Calculated properties

D022 TaPd3 (I4/mmm)
functional: r²SCAN
dNN(Pd–Pd): 2.75 Å
Ta–Pd nearest-neighbor distance: 2.75 Å

orthorhombic PrBS₃ (Pna2₁, #33)
functional: r²SCAN
phonon contribution to the Helmholtz free energy (T = 50 K): 55 meV atom⁻¹
phonon contribution to the Helmholtz free energy (T = 100 K): 52 meV atom⁻¹
phonon contribution to the Helmholtz free energy (T = 200 K): 37 meV atom⁻¹
phonon contribution to the Helmholtz free energy (T = 298 K): 14 meV atom⁻¹
phonon contribution to the Helmholtz free energy (T = 600 K): -95 meV atom⁻¹
phonon contribution to the Helmholtz free energy (T = 1000 K): -296 meV atom⁻¹

witherite (BaCO₃) (Pnma, #62), evaluated at temperature T = 300 K
functional: r²SCAN
median free path ℓ of the phonons that carry heat: 13 nm
median group velocity vg of the heat carriers: 2.2 km/s
median τ of heat-carrying phonons: 5.6 ps

tetragonal Ca₂ZnN₂ (I4/mmm, #139)
functional: HSE06 with spin–orbit coupling
S_undoped(900 K): 34 uV/K